crystal  symmetry  case  method  remark  surface energy per unit area [J/m²]
Zn2Cu4Ca(101) slab  I4/mmm, #139  7.8 Å thick film  r2SCAN  -  1.40
Cu13Ni2(100) slab  P-1, #2  8.1 Å thick film  MEAM (force field)  -  1.46
HfTi3As2P2  P3m1  (11-20) surface, 7.1 Å film  optB88-vdW  doubtful: it includes the strain energy of another functional's geometry  1.81
Mo2VTiN4(11-20) slab  P-6m2, #187  5.6 Å thick film  HSE12  doubtful: it includes the strain energy of another functional's geometry  2.70
AgPt2Mo(110) slab  P4/mmm, #123  7.9 Å thick film  WC  doubtful: it includes the strain energy of another functional's geometry  2.46
TaZr2Si2(100) slab  P4/mbm, #127  6.8 Å thick film  r2SCAN  -  2.69
V3S4(110) slab  C2/m, #12  15.3 Å thick film  r2SCAN  not the ground state; doubtful: it includes the strain energy of another functional's geometry  0.78
FeMn4Ta5(110) slab  P4/mmm, #123  4.3 Å thick film  r2SCAN  doubtful  2.71
Al2BP2As(11-20) slab  P3m1, #156  9.2 Å thick film  PBEsol+D3(BJ)  doubtful: it includes the strain energy of another functional's geometry  1.18
Au4In2SnSb  I4/mmm  (100) surface, 11.2 Å film  HISS  doubtful: it includes the strain energy of another functional's geometry  0.42
Bi2BaO6(010) slab  Fddd, #70  8.1 Å thick film  MACE-MPA-0 (machine-learned potential)  -  0.61
ZnAgTe2(110) slab  I-42d, #122  6.6 Å thick film  r2SCAN  -  0.36
NbRu3Ni2Al4  Amm2  (010) surface, 8.4 Å film  SevenNet-0 (machine-learned potential)  -  1.67
Heusler ScCu2Ga  Fm-3m  (110) surface, 8.6 Å film  r2SCAN+SOC  -  1.52
Zn2Ag3F8(110) slab  C2/m, #12  11.1 Å thick film  WC  doubtful: it includes the strain energy of another functional's geometry  0.29
PdEuKO3(100) slab  C2/m, #12  6.3 Å thick film  r2SCAN  doubtful: it includes the strain energy of another functional's geometry  0.63
Ba4P2O(110) slab  Cmce, #64  13.0 Å thick film  PET-MAD-S 1.6 (machine-learned potential)  -  0.63
CaAuAs  P-6m2  (11-20) surface, 15.2 Å film  rev-vdW-DF2  doubtful: it includes the strain energy of another functional's geometry  0.91
ScGe2(100) slab  Cmcm, #63  5.8 Å thick film  r2SCAN  -  1.56
Pt2BaAsSb(010) slab  P21/m, #11  6.9 Å thick film  PBEsol  doubtful: the cell's symmetry or starting geometry may have kept it from a lower structure  0.84
RbMgRhCl6  P312  (11-20) surface, 12.5 Å film  r2SCAN  -  0.38
In3AgAu2Ca3(10-10) slab  P-62m, #189  20.5 Å thick film  r2SCAN  -  0.91
Ga2Tb(11-20) slab  P6/mmm, #191  8.4 Å thick film  MACE-MPA-0 (machine-learned potential)  -  1.16
Ta3Li2N5(001) slab  C2/m, #12  9.6 Å thick film  PBEsol  doubtful: the cell's symmetry or starting geometry may have kept it from a lower structure  2.14
Y3Rh2NiIn3  P-62m  (10-10) surface, 6.4 Å film  LDA  doubtful: it includes the strain energy of another functional's geometry  1.67
Co3B(100) slab  Pnma, #62  7.6 Å thick film  HSE06  doubtful: it includes the strain energy of another functional's geometry  2.05
MoTi3C3(001) slab  Cmcm, #63  10.7 Å thick film  HSE06  doubtful: it includes the strain energy of another functional's geometry  1.86
TiCeGe(100) slab  P4/nmm, #129  6.0 Å thick film  CHGNet 0.3.0 (machine-learned potential)  -  1.06
AlLa5Mg4(110) slab  P4/mmm, #123  5.5 Å thick film  HSE06  doubtful: it includes the strain energy of another functional's geometry  0.87
Al2CoTi(11-20) slab  R-3m, #166  8.3 Å thick film  PET-OMat-S (machine-learned potential)  -  1.51
TlNO2  P3121  (10-10) surface, 6.4 Å film  LDA  doubtful: it includes the strain energy of another functional's geometry  0.24
Ti2Pd2In  P4/mbm  (100) surface, 11.0 Å film  HSE06  doubtful: it includes the strain energy of another functional's geometry  1.87